An O atom (bonded to 1 In and 2 Ga; 3.31 Å from the defect) at interstitial H (charge -1; as a hydroxyl; nearest metals Ga at 2.5 Å, Ga at 2.5 Å, Ga at 2.6 Å, Ga at 2.6 Å and Ga at 2.9 Å) in In-Ga-O in the amorphous phase (In:Ga at. ratio 1:5) was studied in r2SCAN meta-GGA (remark: such values missed their lab check; a learned potential made the glass; metals trap two of the electrons, and in HSE06 such forms are almost never as stable as charge +1; includes a lasting rearrangement of the glass), where its C_Q(¹⁷O) equals 5.15 MHz and its EFG tensor asymmetry equals 0.80.

An O atom (neighbours In at 2.06 Å (which has 5 O), In at 2.06 Å (5 O), In at 2.11 Å (6 O); 2.77 Å from the defect) at an O vacancy (charge 0; the missing O was bonded to 3 In and 1 Ga; nearest metals Ga at 1.5 Å, In at 2.0 Å, In at 2.4 Å, In at 2.5 Å and Ga at 3.5 Å) in In-Ga-O in the amorphous phase (In:Ga at. ratio 1:1) (1 eV smearing, energy calibration from the experimental ZnO peak position) was studied in LAK with a full core hole on r2SCAN geometries (remark: not checked against measurements; a learned potential made the glass), where its oxygen K-edge photoabsorption cross section at peak 1 of 2 equals 1.13 Mb and its O K-edge XAS peak cross-section (peak 2 of 2) equals 0.54 Mb.

The band of the O-H stretch of hydrogen-bonded OH bonded to two Al (the lower in wavenumber of 2 such; one mode per cell) at the reacting site after the step O-H* + Si(nPr)Cl3 → O-Si(nPr)Cl2* + HCl on hydroxylated α-Al2O3(0001), with 15.3 bridging OH per nm² (1.4 nm² cell) was studied in r2SCAN+rVV10 (remark: the product may have lower forms), where its avg. bond length (stretching bonds) equals 0.965 Å, its Cartesian harmonic force constant k coupling the two atoms along their bond equals 46.6 eV/Å² and its H-bond length d(H···O) equals 1.98 Å.

Within harmonic transition-state theory on r2SCAN+rVV10//rev-vdW-DF2, H loss from SiH4* to give SiH3* and H* on the Si-terminated (112) facet of tetragonal-phase MoSi2 already carrying 16.9 F adatoms per nm² (surface cell area 1.24 nm²) (remark: the same calculation in rev-vdW-DF2 missed its lab check on clean surfaces' barriers; the layer has a lower arrangement that the search missed; the surface itself rearranges; the layer rearranges into a higher form than its reference, and a lower one may exist; may include a further rebuilding of the surface) is found to have a log10 of the reactive sticking coefficient at 300 °C, neglecting site blocking by the layer of -14.9.

Within HSE06 hybrid DFT, interstitial Ar in alpha-TeO2 (P41212) (remark: the guest may have taken a host atom's site; this charge state isn't settled) is found to have a shortest Ar–O bond length, q = +2 of 2.63 Å.

Within r2SCAN meta-GGA, an O atom (neighbours Ga at 1.83 Å (which has 4 O), Zn at 1.91 Å (4 O), Zn at 1.95 Å (4 O); 3.77 Å from the defect) at an O vacancy holding one H (charge -1; as H on metal; the missing O was bonded to 4 Zn; nearest metals Zn at 1.8 Å, Zn at 1.8 Å, Zn at 2.0 Å, Zn at 2.2 Å and Ga at 3.1 Å) in Ga-Zn-O in the amorphous phase (Ga:Zn at. ratio 1:2) (remark: not checked against measurements; a learned potential made the glass; it may ionize in a larger cell; metals trap two of the electrons, and in HSE06 such forms are almost never as stable as charge +1; without the cell's charged background, about 0.2 eV higher per unit of positive charge; with the core hole its sign may differ) is found to have an initial-state O 1s core-level binding energy shift relative to the O average in the defect-free film of -0.76 eV and a ΔE_B(O 1s, initial state) with respect to the same site in the defect-free cell of -0.49 eV.

The etch step (*O)3SiF + HF(g) → (*O)2SiF2 + *OH (HF breaking the Si-O back bond; biaxially strained by -4%) on OH-terminated SiO2(101) (α-cristobalite, single silanols, 4.9 OH nm⁻²) (1.50 nm² surface cell) was studied in HSE06-D3(BJ)//r2SCAN+rVV10 (remark: r2SCAN+rVV10 missed its lab check on barriers), where its E_a (from the adsorbed state) equals 1.73 eV, its barrier height relative to the separated reactants equals 1.09 eV and its reverse activation energy equals 0.79 eV.

Within r2SCAN with HSE06 band edges + a hydrogenic model with r2SCAN's band mass, a substitutional Er impurity at the Zn site in zincblende zinc sulphide (F-43m, No. 216) (at the chemical-potential limit giving the lowest formation energy, Δμ(Er) = -2.94 eV, Δμ(Zn) = 0 eV (elemental references)) (remark: the guest's 4f shell is frozen; not checked against measurements) is found to have a formation energy E_f of the defect with charge 0 for a Fermi level at the top of the valence band of 2.78 eV.